{"formula": "Ge5SiN8", "sg": "I-4, No. 82", "case": "(001) plane strained biaxially by -0.5%", "xc": "PBEsol", "volume [Å³/atom]": 11.1}
{"formula": "Hg2SO4", "sg": "P2/c", "xc": "r2SCAN+D3(BJ)", "hole effective mass mh* harmonically averaged over directions [m0]": 0.512}